Simulation summary

Compound & Symmetry & Case & Functional & Remark & Result \\
\hline
AlH–acac bond cleavage in AlH(acac)*, leaving AlH* and acac*, on Ru(0001) & - & acac: acetylacetonate & harmonic transition-state theory on r2SCAN+rVV10//rev-vdW-DF2 & the same calculation in rev-vdW-DF2 missed its lab check on barriers & log10(k$_1$/s⁻¹), forward step, T = 200 °C -0.4; log10(k$_1$/s⁻¹), forward step, T = 300 °C 1.7; log10(k$_1$/s⁻¹), forward step, T = 400 °C 3.2; lg(k$_{rev}$/s⁻¹) at 300 °C, site-normalised, unit coverages 10.9 \\
Ni$_3$Si & Pm$\bar{3}$m & C diffusing interstitially & r2SCAN + harmonic transition-state theory & not checked against measurements & log₁₀[D(100 °C)/(m² s⁻¹)] -33.6; log₁₀[D(400 °C)/(m² s⁻¹)] -20.8; log₁₀[D(800 °C)/(m² s⁻¹)] -14.8; diffusion activation energy Q (from the slope of the Arrhenius plot at 400 °C) 2.13 eV; log10 of the diffusion pre-exponential factor D$_0$ (m²/s) at 400 °C -4.8 \\
anatase TiO2 with 2 Sc for Ti and 2 interstitial H in 8 formula units & - & lowest arrangement found, stress-free, space group P-1, the ideal anatase cell's axes a ≤ b & DFT (LDA) & the same calculation in r2SCAN+rVV10 missed its lab check & soft-mode frequency (E ∥ a) 165 cm⁻¹; soft-mode frequency (E ∥ b) 259 cm⁻¹; wavenumber of the soft transverse optical phonon polarised along c 372 cm⁻¹; fraction of the a-axis ionic permittivity due to the soft mode 0.16; ratio of the soft-mode dielectric strength to the ionic permittivity along b 0.34; relative weight of the soft mode in the phonon part of the permittivity (E ∥ c) 0.19 \\
a-InGaZnO$_4$ at a low density of 5.24 g/cm³ & - & Zn atom (neighbours O at 1.85, 1.90, 2.06 and 2.10 Å; nearest metal Zn at 2.93 Å), defect-free, quenched sample 4 & LAK ΔSCF on r2SCAN geometries & not checked against measurements; a learned potential made the glass & Zn 2p BE shift vs. mean Zn BE of the defect-free film -0.05 eV \\
4H-SiC(0001):H (1 H per top Si) & - & etch step (*C)3SiH + CH3(g) → (*C)3Si• + CH4(g) (CH3• taking H), 0.98 nm² cell & HSE06-D3(BJ)//r2SCAN+rVV10 & on the hexagonally stacked one of this polytype's two terraces & vacuum-referenced energy of the slab's lowest unoccupied state after reaction and desorption of any volatile product -3.42 eV \\
OH-terminated amorphous HfO$_2$ (6.7 OH nm⁻²) & - & tetrakis(tert-butoxo)hafnium adsorbed on a full inhibitor layer of butylphosphonic acid (bound by BuPO3H2 + OH* → PC4H10O3* + H2O; 3.3 per nm²), 1.19 nm² cell & transition-state theory on ωB97M-V//r2SCAN+rVV10 & not checked against measurements; crowded by its periodic images; one patch of a glass that a learned potential made; with estimated vibrations & Arrhenius activation energy of molecular desorption at 250 °C 1.03 eV; log10 of the molecular desorption rate constant in s⁻¹ at 150 °C 8.5; log10 of the molecular desorption rate constant in s⁻¹ at 250 °C 10.9; log10 of the molecular desorption rate constant in s⁻¹ at 350 °C 12.4 \\
CrO$_2$Cl(NH$_2$)⁺ → CrO$_2$Cl⁺ + NH$_2$ (gas phase) & - & - & ωB97M-V//ωB97X-D3(BJ) & not checked against measurements; the double hybrid and the other functionals disagree & dissociation energy (T = 0 K) 3.19 eV \\
Pt & Fm$\bar{3}$m & B interstitial at the (111) coherent twin boundary & DFT-r2SCAN & not checked against measurements & minimum segregation energy over the fault sites (E$_{seg}$ < 0 when bound) -0.137 eV \\
α-quartz SiO$_2$ & P3$_2$21 & defect pair of Si-site As and an interstitial H atom (As$_\text{Si}$–H$_\text{i}$), net spin 0 μB at charge +2 and 1 μB at charge +1 & HISS + one-dimensional multiphonon theory with HSE06 coupling & it has rearranged away from the named sites; one charge is never the lowest (negative U); the pair isn't bound at some charges; one vibration describes it poorly; other routes probably dominate; depends on where the coupling is taken; such values missed their lab check badly, and real capture can be far faster & direct nonradiative multiphonon electron capture cross section at T = 300 K, initial charge state +2 1.9e-18 cm² \\
β-Si3N4 & P63/m & Ge on N's site, on the N site with 3 Si neighbours at a mean 1.73 Å, net spin 0 μB at charge +1 and 1 μB at charge 0 & DFT-r2SCAN & one charge is never the lowest (negative U); other motions may carry the capture; such barriers missed their lab check, and real ones can be far lower & activation barrier for capture of a hole at charge 0, Marcus model 0.54 eV \\
amorphous In-Ga-Zn oxide (In:Ga:Zn = 3:1:2) & - & O atom (bonded to 1 In, 1 Ga and 2 Zn; 2.61 Å from the defect) at interstitial H (charge -1; as a hydroxyl; nearest metals Zn at 2.5 Å, Ga at 2.6 Å, Zn at 2.6 Å, Zn at 2.6 Å and In at 2.7 Å) & LAK on r2SCAN geometries & such values missed their lab check; a learned potential made the glass; it may ionize in a larger cell; metals trap two of the electrons, and in HSE06 such forms are almost never as stable as charge +1; includes a lasting rearrangement of the glass & nuclear quadrupole coupling constant C_Q of ¹⁷O 2.57 MHz \\
Hf$_5$Sn$_3$ & P6$_3$/mcm & r2SCAN structure & LAK & - & resistivity–mean free path product for transport along a, constant-λ approximation 36.2 ×10⁻¹⁶ Ω m²; ρ₀λ product along c (constant mean free path approximation) 18.1 ×10⁻¹⁶ Ω m²; constant-mean-free-path ρλ (harmonic mean over the three principal axes) 27.2 ×10⁻¹⁶ Ω m² \\
N on O's site in amorphous In-Ga-Zn oxide (In:Ga:Zn = 2:3:1) & - & at an O site originally bonded to Ga at 1.87 Å, Ga at 2.04 Å, In at 2.26 Å, In at 2.41 Å, Fermi level at the conduction band minimum, against ½N2 and ½O2 & DFT-HSE06 & a learned potential made the glass; not checked against measurements, and a related check on crystals missed; one site in one model; may include the glass's own relaxation & E$_f$ (q = +1) 6.02 eV; E$_f$ (q = -1) 3.52 eV \\
H-capped silicon (100)-(2×1) surface, one H on each atom of the dimers & - & reaction Si-H* + Mo(PhEt)2 → Si-Mo(PhEt)(PhEt·H)* (Mo(PhEt)2 = bis(ethylbenzene)molybdenum), 1.18 nm² cell & HSE06-D3(BJ)//r2SCAN+rVV10 & r2SCAN+rVV10 missed its lab check on barriers; a lower path may exist; an electron probably moves on adsorption; crowded by its periodic images; the saddle may be that of another motion & reaction barrier from the adsorbed state 1.51 eV \\
gas-phase dissociative ionization e⁻ + Zr(NH2)2(NMe2)2 → Zr(NH2)2(NMe2)⁺ + NMe2 + 2 e⁻ & - & - & B2GP-PLYP-D3(BJ)//ωB97X-D3(BJ) & not checked against measurements & E$_{th}$ (thermochemical, 0 K) 9.30 eV \\
CoCp(CO)2 adsorbed on Ir(111), with a quarter layer of O in fcc hollows (2×2) & - & coverage 0.98 per nm², intact & r2SCAN+rVV10 & partly dissociated, with a bond stretched by over 18%; at best metastable, as a reacted form is lower in r2SCAN+rVV10; a bond of the surface opens & adsorbate charge state from Bader charge analysis (net charge, electron gain negative) 0.83 e; work function change upon adsorption -0.61 eV \\
the aqueous cleavage of the Si-O bond of SiF3-OSi(NH2)3 (a cluster model of silicon oxynitride) by acid hydrolysis with H3O⁺ & - & 3 further explicit waters, etchant at 1 mol/L, associative path & PBE0-D3(BJ)/SMD//B3LYP-D4 & this method missed its lab check & Gibbs free energy of the reactant complex relative to the separated reactants at 25 °C -7.0 kJ mol⁻¹; free-energy difference at 25 °C (first intermediate, an adduct, minus separated reactants) -15.1 kJ mol⁻¹; second-intermediate free energy referenced to the free reactants (adduct, 25 °C) -29.6 kJ mol⁻¹; Gibbs free energy of TS3 (H transfer) relative to the separated reactants at 25 °C -1.2 kJ mol⁻¹; ΔG(separated reactants → adduct IM3) at 25 °C 0.3 kJ mol⁻¹; fourth transition-state free energy with respect to infinitely separated reactants (silicon–oxygen bond cleavage, 25 °C) 4.9 kJ mol⁻¹ \\
PEt3 adsorbed on hydroxylated α-Al2O3(0001), with 15.3 bridging OH per nm² & - & coverage 0.73 per nm², intact & r2SCAN+rVV10 & - & adsorbate charge state from Bader charge analysis (net charge, electron gain negative) 0.05 e; adsorbate-induced shift of the vacuum level -0.29 eV \\
cubic diamond (C) & - & Mg substitutional (Mg$_\text{C}$) & G0W0 from r2SCAN + r2SCAN relaxation energies & an unsure finite-size correction; the host's gap may be too narrow; not converged with the cell's size; not checked against measurements & (-/2-) CTL above the VBM 3.29 eV \\
bare Si(001)-(2×1) surface, biaxial strain −1.5% & - & reaction P (adatom) + Si (top layer) → P (top layer) + Si (adatom) (an adatom's exchange into the top layer), 2.29 nm² cell & HSE06-D3(BJ)//r2SCAN+rVV10 & not checked against measurements; its electronic state is in doubt & activation barrier 1.05 eV; energy barrier of the reverse step 0.86 eV \\
bixbyite Dy$_2$O$_3$ & - & interstitial W atom (W$_\text{i}$) & r2SCAN with HSE06 band edges & a lower state may be missing; spin-orbit coupling matters here, and is left out; less sure for a partly filled d or f shell; a charge may not be stable; the host's gap may be too narrow & (2+/+) CTL above the VBM 3.36 eV; (2+/+) CTL below the CBM 2.09 eV \\
surface step [AlH(Me-amd)]_ads → [AlH]_ads + [Me-amd]_ads on the Al/Ni-terminated (110) facet of NiAl & - & Me-amd: N,N'-dimethylacetamidinate & harmonic transition-state theory on rev-vdW-DF2 & this method missed its lab check on barriers; the saddle has no imaginary mode on a rigid slab & log10(k$_1$/s⁻¹), forward step, T = 200 °C -4.5; log10(k$_1$/s⁻¹), forward step, T = 300 °C -2.0; log10(k$_1$/s⁻¹), forward step, T = 400 °C -0.3; lg(k$_{rev}$/s⁻¹) at 300 °C, site-normalised, unit coverages 5.1 \\
amorphous Ga-Zn oxide (Ga:Zn = 1:1) & - & Zn atom (bonded to 4 O at 1.94 to 2.18 Å), defect-free, quenched sample 2 & DFT-r2SCAN & such values missed their lab check; a learned potential made the glass & QCC C_Q for Zn-67 24.9 MHz; η$_Q$ 0.51 \\
F_i in a-Ga-Zn-O (Ga:Zn = 1:5) & - & mean over 5 sites with 2 Zn around the defect's anion, Fermi level at the conduction band minimum, against ½F2 & DFT-HSE06 & a learned potential made the glass; not checked against measurements & E$_f$ (q = -1) -3.44 eV \\